bare alpha-Al2O3 (0001), Br atom (bonded to Ti, and to Al of the surface; Br-Ti 2.63 Å, Br-surface Al 2.41 Å) of intact adsorbed TiBr4, areal coverage of 0.73 per square nanometer by r2SCAN ΔSCF on r2SCAN+rVV10 geometries (remark: not checked against measurements; partly dissociated, with a bond stretched by over 18%) => core-level Br 3d5/2 binding-energy shift (relative to Br bonded to Ti in gaseous TiBr4) -1.13 eV, initial-state part of the Br 3d5/2 shift (relative to Br bonded to Ti in gaseous TiBr4) -0.39 eV, final-state (screening) part of the Br 3d5/2 shift (relative to Br bonded to Ti in gaseous TiBr4) -0.74 eV
α-cristobalite SiO2(101) with 4.9 single silanols per nm², Br atom (in BrHOSb; bonded to Sb) of the adsorbed product of the step O-SbBr2* + H2O → O-SbBr(OH)* + HBr (earlier: SbBr3 binds at O-H and loses Br as HBr), coverage 0.61 per nm² by HSE06 ΔSCF on r2SCAN+rVV10 geometries (remark: not checked against measurements; the product may have lower forms; less sure, as electrons probably drifted into a level that the hole pulls down) => core-level Br 3d5/2 binding-energy shift (relative to Br bonded to Sb in gaseous SbBr3) -0.13 eV
amorphous Si3N4 terminated with 4.3 F and 4.3 NH per nm², Br atom (no bond to the surface; accepting 2 H bonds from N) of reacted HBr (split into Br (with no bond to the surface) and H (on N)), areal coverage of 0.86 per square nanometer by HSE06 ΔSCF on r2SCAN+rVV10 geometries (remark: not checked against measurements; one small patch, and a learned potential made the glass; the surface is metastable, as it has a lower form; other products may be lower) => core-level Br 3d5/2 binding-energy shift (relative to Br bonded to H in gaseous HBr) -5.42 eV
clean NiSi(010) surface (indexed in Pnma with b as the shortest axis), Br atom (bonded to Si of the surface) of reacted TiBr4 (split into Br3Ti (on Ni and Si) and Br (on Si)), areal coverage of 0.89 per square nanometer by RPBE ΔSCF on r2SCAN+rVV10 geometries (remark: not checked against measurements; the thin slab distorts; the surface is metastable, as it has a lower form; other products may be lower) => core-level Br 3d5/2 binding-energy shift (relative to Br bonded to Ti in gaseous TiBr4, after adding the adsorbate-free surface's work function) -2.52 eV